Simulation summary

| crystal | case | method | remark | result |
|---|---|---|---|---|
| SiHF2* on Si-terminated NiSi2(111) | - | r2SCAN+rVV10//rev-vdW-DF2 | the same calculation in rev-vdW-DF2 missed its lab check | E_form (ref. HF(g), SiH4(g), H2(g)) -3.27 eV |
| wurtzite Al0.75Sc0.25N with La on 16.7% of the cation sites | (0001) film at -3% biaxial strain, one quasi-random Al28Sc12La8N48 cell | r2SCAN | not checked against measurements | open-circuit longitudinal sound velocity along the c axis 7.95 km/s |
| bare Cu(111) | reaction Hf(NMe2)4 → C8H23HfN4* + H* (by C-H scission; Hf(NMe2)4 = tetrakis(dimethylamido)hafnium) at a full inhibitor layer of methanesulfonic acid (bound by MeSO3H → CH3SO3* + ½ H2; 5.4 per nm²), less one molecule per cell,, 1.48 nm² cell | r2SCAN+rVV10 | an unconfirmed saddle; the inhibitors move aside, over an unknown barrier; the reference layer relaxed to a lower form | transition-state Bader charge of the reacting Cu atom 0.04 e; transition-state Bader charge of the reacting C atom 0.54 e; transition-state Bader charge of the reacting H atom -0.13 e |
| a-InGaZnO4 model prepared by cooling at 3 K/ps | Ga atom (neighbours O at 1.80, 1.81, 1.85, 2.14 and 2.23 Å; nearest metal Ga at 3.05 Å; 2.61 Å from the defect) at interstitial H (charge +1; as a hydroxyl; nearest metals Ga at 2.3 Å, Ga at 2.6 Å, In at 2.8 Å, In at 3.1 Å and In at 3.1 Å) | HSE06 ΔSCF on r2SCAN geometries | not checked against measurements; a learned potential made the glass; without the cell's charged background, about 0.2 eV higher per unit of positive charge | XPS chemical shift ΔEb of the Ga 2p level relative to its mean in the defect-free film -0.29 eV |
| amorphous multicomponent oxide with In, Ga and Zn cations in a mole ratio of 3:1:1 | O atom (of a hydroxyl; neighbours In at 2.24 Å (which has 5 O), In at 2.33 Å (6 O), In at 2.37 Å (6 O), Zn at 2.49 Å (5 O); H at 0.972 Å; 0.97 Å from the defect) at interstitial H (charge +1; as a hydroxyl; nearest metals Zn at 2.5 Å, In at 2.7 Å, Zn at 2.7 Å, In at 2.8 Å and Zn at 2.8 Å) | HSE06 ΔSCF on r2SCAN geometries | a learned potential made the glass; without the cell's charged background, about 0.2 eV higher per unit of positive charge | XPS chemical shift ΔEb of the O 1s level relative to its mean in the defect-free film 1.13 eV |
| 4H-SiC(0001), with one H on each top Si atom | reaction Si-H* + Si2Cl6 → Si-Si(SiCl3)Cl2* + HCl (ligand exchange on a hydrogen-ended surface; SiCl3 = trichlorosilyl), 0.98 nm² cell | transition-state theory on HSE06-D3(BJ)//r2SCAN+rVV10 with a ωB97M-V cluster correction | not checked against measurements; on the hexagonally stacked one of this polytype's two terraces | log10(r/s⁻¹) per free site from the gas at 1 Torr and 100 °C -42.5; log10(r/s⁻¹) per free site from the gas at 1 Torr and 200 °C -33.4; log10(r/s⁻¹) per free site from the gas at 1 Torr and 300 °C -27.4; log10(r/s⁻¹) per free site from the gas at 1 Torr and 400 °C -23.1; log10 of the first-order rate constant in s⁻¹ for barrier crossing from the adsorbed state at 100 °C -37.2; log10 of the first-order rate constant in s⁻¹ for barrier crossing from the adsorbed state at 200 °C -26.6 |
| a-SiO2 with 4.1 Si-CH3 groups/nm² | etch step (*O)3Si(CH3) + HF(g) + NH3(g) → (*O)2SiF(CH3) + *OH + NH3(g) (HF breaking the Si-O back bond, with NH3 as the proton's relay), at the Si that starts bonded to O at 1.61, O at 1.64, O at 1.66 and C at 1.84 Å, whose 1.66 Å bond breaks, 1.45 nm² cell | RPBE//r2SCAN+rVV10 | not checked against measurements; one patch of a glass that a learned potential made; one site of one small amorphous model | co-adsorption energy of the two reactant molecules (negative if bound) -0.51 eV; energy of reaction for the most favourable site examined, with reactants and products at infinite separation -1.70 eV |
| pristine TiN(100) | ordered monolayer of the phosphonic acid C12H27O3P (R-PO(OH)2 → RPO3H* + ½ H2, R = dodecyl), 3.74 molecules per nm², 1 per cell | optB88-vdW on rev-vdW-DF2 geometries | this kind of calculation missed its lab check; such changes were mostly too negative; noisy by about 0.05 eV | work function shift ΔΦ on coating 0.51 eV |